DFT results

## HfRh2Al5 (I4/mmm), neutral Al interstitial, 40-atom cell
OFR2 results
electronic density of states near the Fermi level (within about 0.4 eV): 0.329 states/eV per atom

## Ca2Zn3Al (No. 8), (010) surface plane, 6.7 Å slab
PBEsol results
surface energy per unit area: 1.06 J m-2